Simulation summary

monoclinic ZrO₂, niobium on the zirconium site complexed with an oxygen self-interstitial, charge 0, spin 1/2, about C1 symmetry, nucleus: Zr with 8 O at 2.07 to 2.36 Å, 2.12 Å from the atom with the most spin
functional: HSE06
remark: this charge is never the stable one; the isotropic part lacks core polarization
Zr-91 spin-dipolar hyperfine constant A_dip (A∥ = A_iso + 2A_dip): 0.39 MHz

ordered Hf₀.₅Zr₀.₅O₂ (Pc, No. 7), lanthanum on the zirconium site complexed with hydrogen in an interstitial position, polar orthorhombic phase, Hf and Zr in alternate (001) planes, charge -1, spin 1/2, about C1 symmetry, nucleus: Zr with 7 O at 2.08 to 2.21 Å, 3.29 Å from the atom with the most spin
functional: DD-PBE0 on HSE06 geometries
remark: hardly checked against measurements for such a metal; this charge is never the stable one; the orbital term is left out, and may be large; the isotropic part lacks core polarization
Zr-91 spin-dipolar hyperfine constant A_dip (A∥ = A_iso + 2A_dip): -4.12 MHz